First-principles data

With DFT (LDA), we obtain for TaMoRh3Co3 in P-6m2 an electronic DOS in a window of about ±0.4 eV centered on the Fermi energy of 0.939 states/eV per atom, a degree of spin polarisation around EF of -0.46 % and a largest atomic spin magnetic moment of 0.052 μ_B. With HSEsol, we obtain for Ca2BiO4 in Fd-3m an electronic DOS in a window of about ±0.4 eV centered on the Fermi energy of 0.333 states/eV per atom. With r²SCAN+SOC, we obtain for neutral interstitial H in Pt3Cu2Al10 in I4/mmm (cell size N_atoms = 30) an electronic DOS in a window of about ±0.4 eV centered on the Fermi energy of 0.324 states/eV per atom. Calculations on a neutral vacancy on the Pt sublattice (next to 12 Pt) in Pt7Ge in Fm-3m (cell size N_atoms = 32) with rMS-RPBEl yield an electronic DOS in a window of about ±0.4 eV centered on the Fermi energy of 0.920 states/eV per atom. With DFT-PBEsol, we obtain for ordered CaAuMg0.5Zn1.5Ga in C2 an electronic DOS in a window of about ±0.4 eV centered on the Fermi energy of 0.416 states/eV per atom and a maximum zone-centre vibrational frequency of the computational cell of 263.1 cm⁻¹. Calculations on substitutional Hg on the Zn site in ordered Mg0.75Zn0.25Pt in C2/m (1 out of 4) with SCAN+rVV10 yield an electronic DOS in a window of about ±0.4 eV centered on the Fermi energy of 0.241 states/eV per atom. With DFT-HSE06, we obtain for a neutral H interstitial in Ba7BiSb2O2 in I4/mmm (24-atom cell) an electronic DOS in a window of about ±0.4 eV centered on the Fermi energy of 0.268 states/eV per atom. With DFT-PBEsol, we obtain for neutral antisite Si on the Al sublattice (8-fold site) in Fe5Al4Si in P4/mmm (cell size N_atoms = 40) (remark: doubtful) an electronic DOS in a window of about ±0.4 eV centered on the Fermi energy of 0.985 states/eV per atom, a degree of spin polarisation around EF of -42.49 %, a cell spin magnetic moment of 9.208 μ_B and a largest atomic spin magnetic moment of 0.738 μ_B. Calculations on Co3CdN in Pm-3m with optB88-vdW yield an electronic DOS in a window of about ±0.4 eV centered on the Fermi energy of 1.032 states/eV per atom, a degree of spin polarisation around EF of -35.25 % and a largest atomic spin magnetic moment of 0.980 μ_B. Calculations on substitutional Pt on the Pd site in UPd2Si2 in Fmmm (1 out of 12) with DFT (LDA) yield an electronic DOS in a window of about ±0.4 eV centered on the Fermi energy of 1.557 states/eV per atom, a cell spin magnetic moment of 0.000 μ_B and a largest atomic spin magnetic moment of 1.805 μ_B. Calculations on Zr6AuSn2 in P31m with DFT-r2SCAN yield an electronic DOS in a window of about ±0.4 eV centered on the Fermi energy of 0.895 states/eV per atom. Calculations on a neutral vacancy on the La sublattice in La2Cu2Ga in C2/m (cell size N_atoms = 35) with DFT-PBEsol (remark: doubtful: it relaxed to a cell whose proportions differ from the given one's by over 8%) yield an electronic DOS in a window of about ±0.4 eV centered on the Fermi energy of 0.806 states/eV per atom. Calculations on substitutional Pd on the Ni site (site 1 of 3) in TaNi7 in P-6m2 (1 out of 21) with DFT-PBEsol yield an electronic DOS in a window of about ±0.4 eV centered on the Fermi energy of 1.400 states/eV per atom. Calculations on substitutional Si on the Ga site in LaAuGa2 in R-3m (1 out of 16) with r²SCAN+SOC yield an electronic DOS in a window of about ±0.4 eV centered on the Fermi energy of 0.419 states/eV per atom. With DFT-HSE06, we obtain for Sn substituting for Ga (16-fold site) in Y7Ga3N2 in P2/m (1 in 6) an electronic DOS in a window of about ±0.4 eV centered on the Fermi energy of 0.322 states/eV per atom. Calculations on a neutral Au vacancy (14-fold site) in CaPd2Au10 in P-1 (26-atom cell) with HSE12s yield an electronic DOS in a window of about ±0.4 eV centered on the Fermi energy of 0.261 states/eV per atom.